Calculated properties

a mean-field microkinetic model on rev-vdW-DF2 (worse than guessing on published processes) predicts that Ru thermal ALD process RuCp2/HCOOH on Ru(101̄5) (doses: 10 Pa for 2 s then 100 Pa for 10 s, with 5 s purges) (remark: this model missed its lab check; every site acts as a step edge in the model; the precursor already loosens a ligand as it lands; the model has no sink for the precursor's carbon, so any that stays limits growth; no growth of Ru, with solid C favoured; that may be false, as this functional puts deposition too far uphill) has a net growth per cycle (GPC) of Ru at 100 °C of 0.00 atoms/nm².